Computed values

amorphous InGaZnO4 quenched at 3 K/ps, O atom (bonded to 2 In and 1 Zn; 3.84 Å from the defect) at an O vacancy (charge +2; the missing O was bonded to 2 In and 1 Zn; nearest metals In at 2.2 Å, Zn at 2.5 Å, Ga at 2.9 Å, In at 3.4 Å and Zn at 3.5 Å) by HSE06 on r2SCAN geometries (remark: such values missed their lab check; a learned potential made the glass) -> C_Q (e²qQ/h) of ¹⁷O 5.78 MHz